Simulation summary

Within HSE06, the point defect Asᵢ in gallium nitride (with the pure elements as reservoirs) (remark: a lower state may be missing; not checked against measurements) is found to have an E_form (E_F at midgap) of 7.96 eV, a most stable charge state with the Fermi level at midgap of 1 e, a formation energy at the VBM for charge state +3 of 3.70 eV, a formation energy at the VBM for charge state +1 of 6.35 eV, a formation energy at the VBM for charge state 0 of 8.28 eV and a formation energy at the VBM for charge state -1 of 11.02 eV.
Na on Ca's site in CaF2 in Fm-3m (with the pure elements as reservoirs) was studied in rev-vdW-DF2 with HSE06 band edges (remark: not checked against measurements), where its E_form (E_F at midgap) equals 4.08 eV and its most stable charge state with the Fermi level at midgap equals -1 e.
Within HSE06, As on O's site in Si2ON2 in Cmc21 (with the pure elements as reservoirs) (remark: not checked against measurements) is found to have an E_form (E_F at midgap) of 7.20 eV, a most stable charge state with the Fermi level at midgap of -1 e, a formation energy at the VBM for charge state +3 of 4.59 eV, a formation energy at the VBM for charge state +2 of 5.14 eV, a formation energy at the VBM for charge state +1 of 5.92 eV and a formation energy at the VBM for charge state 0 of 7.32 eV.
Within HSE06, the point defect Ir_C in 4H-silicon carbide (on the 2a site with 4 Si neighbours at a mean 1.89 Å, with the pure elements as reservoirs) (remark: a hybrid suits this metal reservoir poorly; not checked against measurements) is found to have an E_form (E_F at midgap) of 3.79 eV, a most stable charge state with the Fermi level at midgap of 1 e, a formation energy at the VBM for charge state +1 of 2.23 eV, a formation energy at the VBM for charge state 0 of 4.75 eV and a formation energy at the VBM for charge state -1 of 7.29 eV.
Within HSE06, the point defect Nᵢ in C-type dysprosium oxide (with the pure elements as reservoirs) (remark: a lower state may be missing; the guest's 4f shell is frozen; not checked against measurements) is found to have an E_form (E_F at midgap) of 4.07 eV, a most stable charge state with the Fermi level at midgap of 0.00 e, a formation energy at the VBM for charge state +3 of -0.58 eV, a formation energy at the VBM for charge state +2 of 0.14 eV, a formation energy at the VBM for charge state 0 of 4.07 eV and a formation energy at the VBM for charge state -1 of 7.02 eV.
Within rev-vdW-DF2 with HSE06 band edges, the point defect Cl_O in m-zirconia (on the 4e site with 3 Zr + 1 O neighbours at a mean 2.21 Å, with the pure elements as reservoirs) (remark: not converged with the cell's size; not checked against measurements) is found to have an E_form (E_F at midgap) of 3.21 eV and a most stable charge state with the Fermi level at midgap of 1 e.
The point defect C_Si in zinc-blende GeSi in F4̄3m (with the pure elements as reservoirs) was studied in rev-vdW-DF2 with HSE06 band edges (remark: not checked against measurements), where its E_form (E_F at midgap) equals 1.98 eV and its most stable charge state with the Fermi level at midgap equals 0.00 e.
Ru on Hf's site in monoclinic HfO2 in P21/c (with the pure elements as reservoirs) was studied in HSE06 (remark: a hybrid suits this metal reservoir poorly; not checked against measurements), where its E_form (E_F at midgap) equals 8.81 eV, its most stable charge state with the Fermi level at midgap equals -1 e, its formation energy at the VBM for charge state +2 equals 6.68 eV, its formation energy at the VBM for charge state +1 equals 7.16 eV, its formation energy at the VBM for charge state 0 equals 8.94 eV and its formation energy at the VBM for charge state -1 equals 11.66 eV.
The point defect Y_In in In₃AlAs₄ in P4̄3m (an ordered alloy, with the pure elements as reservoirs) was studied in r²SCAN+rVV10 with HSE06 band edges (remark: not checked against measurements), where its E_form (E_F at midgap) equals -1.19 eV and its most stable charge state with the Fermi level at midgap equals 0.00 e.
The point defect Cl_O in zircon (ZrSiO₄) (with the pure elements as reservoirs) was studied in rev-vdW-DF2 with HSE06 band edges (remark: not converged with the cell's size; not checked against measurements), where its E_form (E_F at midgap) equals 4.51 eV and its most stable charge state with the Fermi level at midgap equals 1 e.
The point defect Cuᵢ in rhombohedral antimony telluride in R3̄m (with the pure elements as reservoirs) was studied in rev-vdW-DF2 with HSE06 band edges (remark: an unsure finite-size correction; a lower state may be missing; not checked against measurements), where its E_form (E_F at midgap) equals 0.74 eV and its most stable charge state with the Fermi level at midgap equals 1 e.
The point defect La_Al in GaAl₇N₈ in Cm (an ordered alloy, on the 2a site with 4 N neighbours at a mean 1.90 Å, with the pure elements as reservoirs) was studied in r²SCAN with HSE06 band edges (remark: not converged with the cell's size; not checked against measurements), where its E_form (E_F at midgap) equals 3.29 eV and its most stable charge state with the Fermi level at midgap equals 0.00 e.
La on W's site in 2H-WSe2 in P63/mmc (with the pure elements as reservoirs) was studied in r²SCAN+rVV10 with HSE06 band edges (remark: not checked against measurements), where its E_form (E_F at midgap) equals 0.66 eV and its most stable charge state with the Fermi level at midgap equals -1 e.
Within rev-vdW-DF2 with HSE06 band edges, interstitial C in 2H-WS2 in P63/mmc (with the pure elements as reservoirs) (remark: a lower state may be missing; not checked against measurements) is found to have an E_form (E_F at midgap) of 3.43 eV and a most stable charge state with the Fermi level at midgap of -1 e.
Within HSE06, the point defect Hf_Ba in rhombohedral barium titanate (with the pure elements as reservoirs) (remark: a hybrid suits this metal reservoir poorly; not checked against measurements) is found to have an E_form (E_F at midgap) of -1.04 eV, a most stable charge state with the Fermi level at midgap of 2 e and a formation energy at the VBM for charge state +2 of -5.33 eV.
The point defect Sb_Ta in orthorhombic tantalum(V) nitride (on the 8f site with 6 N neighbours at a mean 2.09 Å, with the pure elements as reservoirs) was studied in r²SCAN with HSE06 band edges (remark: not checked against measurements), where its E_form (E_F at midgap) equals 5.36 eV and its most stable charge state with the Fermi level at midgap equals 0.00 e.
The point defect Mn_In in bixbyite indium oxide in Ia3̄ (on the 24d site with 6 O neighbours at a mean 2.19 Å, with the pure elements as reservoirs) was studied in HSE06 (remark: a lower state may be missing; a hybrid suits this metal reservoir poorly; not checked against measurements), where its E_form (E_F at midgap) equals -0.92 eV, its most stable charge state with the Fermi level at midgap equals 1 e, its formation energy at the VBM for charge state +1 equals -2.23 eV and its formation energy at the VBM for charge state 0 equals -0.71 eV.
Te on As's site in zinc-blende AlAs in F-43m (with the pure elements as reservoirs) was studied in r²SCAN with HSE06 band edges (remark: not checked against measurements), where its E_form (E_F at midgap) equals 0.44 eV and its most stable charge state with the Fermi level at midgap equals 1 e.
Interstitial Au in MgO in Fm-3m (with the pure elements as reservoirs) was studied in HSE06 (remark: a lower state may be missing; not checked against measurements), where its E_form (E_F at midgap) equals 10.67 eV, its most stable charge state with the Fermi level at midgap equals 1 e, its formation energy at the VBM for charge state +3 equals 5.54 eV, its formation energy at the VBM for charge state +2 equals 6.46 eV, its formation energy at the VBM for charge state +1 equals 7.41 eV and its formation energy at the VBM for charge state 0 equals 12.63 eV.
The point defect Fᵢ in zinc oxide (with the pure elements as reservoirs) was studied in HSE06 (remark: a lower state may be missing; not checked against measurements), where its E_form (E_F at midgap) equals 0.22 eV, its most stable charge state with the Fermi level at midgap equals -1 e, its formation energy at the VBM for charge state 0 equals 0.63 eV and its formation energy at the VBM for charge state -1 equals 1.50 eV.
Within HSE06, the point defect B_O in HZO in P1̄ (an ordered alloy, on the 2i site with 1 Hf + 2 Zr + 1 O neighbours at a mean 2.20 Å, with the pure elements as reservoirs) (remark: an unsure finite-size correction; not checked against measurements) is found to have an E_form (E_F at midgap) of 4.14 eV, a most stable charge state with the Fermi level at midgap of 5 e and a formation energy at the VBM for charge state +5 of -9.48 eV.
The point defect Sn_Ti in tetragonal perovskite lead titanate (with the pure elements as reservoirs) was studied in r²SCAN with HSE06 band edges (remark: not checked against measurements), where its E_form (E_F at midgap) equals 5.05 eV and its most stable charge state with the Fermi level at midgap equals 0.00 e.
Within rev-vdW-DF2 with HSE06 band edges, the point defect Alᵢ in rhombohedral indium monoselenide (with the pure elements as reservoirs) (remark: a lower state may be missing; the guest may have taken a host atom's site; not checked against measurements) is found to have an E_form (E_F at midgap) of 0.32 eV and a most stable charge state with the Fermi level at midgap of 1 e.
The point defect La_Sn in α-tin monoxide in P4/nmm (with the pure elements as reservoirs) was studied in r²SCAN+rVV10 with HSE06 band edges (remark: an unsure finite-size correction; not checked against measurements), where its E_form (E_F at midgap) equals -3.87 eV and its most stable charge state with the Fermi level at midgap equals 1 e.